Computed values

Calculations on As_{S} (site 3 of 4) in Cd6ZnS4Se3 [R3m, No. 160] (substitution level 1/12) with r2SCAN+D3(BJ)-ATM (remark: doubtful: it includes the strain energy of another functional's geometry) yield a ΔE_sub of 2.63 eV. Calculations on Co5Si [P4/mmm, No. 123] with HSE06 yield a calculated electronic band gap of 0.00 eV. With HSE06, we obtain for Sn2SiN4 [Imma] (remark: doubtful) a ΔEf of -0.06 eV per atom. Calculations on NbMoCo2Si2 [Pmn2_1, No. 31] with HSE06 yield a calculated electronic band gap of 0.00 eV. With r2SCAN+D3(BJ), we obtain for a two-dimensional structure of YAsS4 [P-1, No. 2] (1L) a ΔEf of -1.04 eV per atom. Calculations on Va_{Si}^0 in CaLa2Si2 [P4/mbm, No. 127] (supercell size: 30 atoms) with r²SCAN yield an average outward breathing displacement of the defect's nearest neighbours of -0.088 Å and a max. displacement of host atoms of 0.139 Å. With r²SCAN, we obtain for the La2RhPtP2 (11-20) surface [P-6m2, No. 187] (8.3 Å thick layer) a work function φ of 3.63 eV. With PET-MAD-S 1.6 (machine-learned potential), we obtain for Sc5B [C2/m, No. 12] a V/N of 22.4 Å³/atom.